Calculated properties

Task: estimate the r²SCAN+U result for Bi2CdCoO6 in #1.
Answer: ⟨q_Bader⟩(Bi) 2.25 e, ⟨q_Bader⟩(Cd) 1.29 e, ⟨q_Bader⟩(Co) 1.42 e and ⟨q_Bader⟩(O) -1.20 e

Task: estimate the DFT-r2SCAN result for CuNiSe2 in #7.
Answer: net magnetization 0.2 Bohr magnetons per atom